{"compound": "palladium silver phosphide (Pd₅AgP)", "space_group": "P4/mmm", "system": "neutral Pd vacancy (V(Pd)), 1a site (0, 0, 0), Pd-rich conditions", "method": "r²SCAN", "unrelaxed formation energy [eV]": 1.12, "change of net moment [μB]": 0.0}
{"compound": "niobium telluride (Nb₅Te₄)", "space_group": "I4/m", "system": "neutral Nb vacancy (V(Nb)), Nb-rich environment, lattice site 8h, frac. coords 0.31 0.38 0", "method": "r²SCAN", "unrelaxed formation energy [eV]": 0.27, "change of net moment [μB]": 0.0}
{"compound": "InGeSe₃", "space_group": "P3̄1m", "system": "neutral In vacancy (V(In)), in the indium-rich limit", "method": "r2SCAN+rVV10", "remark": "ends as Se on In's site beside a vacancy of Se", "unrelaxed formation energy [eV]": 4.79, "change of net moment [μB]": 1}
{"compound": "Fe-Co-Al compound FeCo₃Al₄", "space_group": "P4/mmm", "system": "neutral Al vacancy (V(Al)), Al-rich environment, lattice site 2h, frac. coords 0.5 0.5 0.14", "method": "r²SCAN", "remark": "ends as Co on Al's site beside a vacancy of Co", "unrelaxed formation energy [eV]": 3.55, "change of net moment [μB]": 1.8}